* monoclinic Ba2MgAgAu4Zn4 in C2/m, #12: PET-OMat-S (machine-learned potential) shear modulus (Hill average) 17.82 GPa, Young's modulus (Hill average) 48.23 GPa, Poisson's ratio (Hill average) 0.353, longitudinal speed of sound in a polycrystal 2.995 km/s, transverse speed of sound in a polycrystal 1.427 km/s, elastic Debye temperature 168.0 K
* monoclinic LaY3Te4F4 in P2/m, #10: PET-MAD-S 1.6 (machine-learned potential) shear modulus (Hill average) 26.43 GPa, Young's modulus (Hill average) 69.49 GPa, highest zone-centre vibration of the computed cell 396.9 cm⁻¹, Poisson's ratio (Hill average) 0.314, longitudinal speed of sound in a polycrystal 4.240 km/s, transverse speed of sound in a polycrystal 2.206 km/s
* trigonal In3Ga3As2Sb4 in P3m1, #156: PBEsol shear modulus (Hill average) 25.64 GPa, Young's modulus (Hill average) 65.61 GPa, elastic constant C11 86.48 GPa, elastic constant C12 32.12 GPa, elastic constant C13 27.72 GPa, elastic constant C33 98.79 GPa
* tetragonal Ti4C in I41/amd, #141: PET-OMAD-S (machine-learned potential) shear modulus (Hill average) 61.42 GPa, Young's modulus (Hill average) 161.5 GPa, elastic constant C11 274.4 GPa, elastic constant C12 79.03 GPa, elastic constant C13 98.60 GPa, elastic constant C33 209.8 GPa
* Fr2TlGaCl6 in Fm-3m: PET-MAD-S 1.6+D3(BJ) (machine-learned potential) shear modulus (Hill average) 11.28 GPa, Young's modulus (Hill average) 29.38 GPa, elastic constant C11 52.04 GPa, elastic constant C12 11.17 GPa, elastic constant C44 7.40 GPa, Poisson's ratio (Hill average) 0.302
* rhombohedral ordered AgCa0.5Sr0.5Cl3 in R3, #146: PBEsol shear modulus (Hill average) 7.06 GPa, Young's modulus (Hill average) 19.95 GPa, elastic constant C11 46.96 GPa, elastic constant C12 33.42 GPa, elastic constant C13 33.80 GPa
* trigonal CsLiCdS2 in P3m1, #156: PET-MAD-S 1.6 (machine-learned potential) shear modulus (Hill average) 19.64 GPa, Young's modulus (Hill average) 49.57 GPa, elastic constant C11 58.62 GPa, elastic constant C12 22.60 GPa, elastic constant C13 19.89 GPa, elastic constant C33 70.85 GPa
* HfRu2In in P4/mmm: PET-OMat-S (machine-learned potential) shear modulus (Hill average) 82.66 GPa, Young's modulus (Hill average) 215.2 GPa, elastic constant C11 273.2 GPa, elastic constant C12 135.8 GPa, elastic constant C13 128.9 GPa, elastic constant C33 296.0 GPa
* monoclinic InGaAlAs3 in Cm, #8: GFN1-xTB (tight binding) shear modulus (Hill average) 19.58 GPa, Young's modulus (Hill average) 53.01 GPa, Poisson's ratio (Hill average) 0.354, Vickers hardness (empirical estimate) 2.956 GPa, longitudinal speed of sound in a polycrystal 4.108 km/s, transverse speed of sound in a polycrystal 1.954 km/s
* tetragonal ZnAt2 in P42/nmc, #137: rVV10 shear modulus (Hill average) 8.13 GPa, Young's modulus (Hill average) 21.32 GPa, elastic constant C11 43.28 GPa, elastic constant C12 5.45 GPa, elastic constant C13 13.52 GPa
* orthorhombic Rh2CuZn3 in Cmmm, #65: SevenNet-l3i5 (machine-learned potential) shear modulus (Hill average) 39.74 GPa, Young's modulus (Hill average) 109.5 GPa, Poisson's ratio (Hill average) 0.378, longitudinal speed of sound in a polycrystal 4.629 km/s, transverse speed of sound in a polycrystal 2.050 km/s, elastic Debye temperature 288.4 K
* rhombohedral Tl6Si5 in R-3c, #167: PET-MAD-S 1.6 (machine-learned potential) shear modulus (Hill average) 15.72 GPa, Young's modulus (Hill average) 42.37 GPa, elastic constant C11 64.78 GPa, elastic constant C12 35.63 GPa, elastic constant C13 35.37 GPa, elastic constant C33 74.90 GPa
* orthorhombic InGaPBi in P2221, #17: PET-OMAD-S (machine-learned potential) shear modulus (Hill average) 19.81 GPa, Young's modulus (Hill average) 52.48 GPa, Poisson's ratio (Hill average) 0.325, longitudinal speed of sound in a polycrystal 3.488 km/s, transverse speed of sound in a polycrystal 1.778 km/s, elastic Debye temperature 195.0 K
* chalcopyrite CuInTe2: PBEsol shear modulus (Hill average) 20.83 GPa, Young's modulus (Hill average) 54.98 GPa, elastic constant C11 68.42 GPa, elastic constant C12 42.70 GPa, elastic constant C13 42.08 GPa, elastic constant C33 67.71 GPa; vs measured: Young's modulus = 64 GPa (chalcopyrite, ultrasound)
* orthorhombic ordered CsPbI2.5Br0.5 in Amm2, #38: PET-OMat-S (machine-learned potential) shear modulus (Hill average) 5.64 GPa, Young's modulus (Hill average) 14.93 GPa, highest zone-centre vibration of the computed cell 116.5 cm⁻¹, Poisson's ratio (Hill average) 0.325, longitudinal speed of sound in a polycrystal 2.144 km/s, transverse speed of sound in a polycrystal 1.093 km/s
* orthorhombic ordered Ba0.5Ca2.5SiO in Imm2, #44: PET-OMAD-S (machine-learned potential) shear modulus (Hill average) 33.41 GPa, Young's modulus (Hill average) 83.59 GPa, highest zone-centre vibration of the computed cell 400.7 cm⁻¹, energy of mixing from Ca3SiO and Ba3SiO in the Imma structure 58.61 meV/atom, Poisson's ratio (Hill average) 0.251, longitudinal speed of sound in a polycrystal 5.586 km/s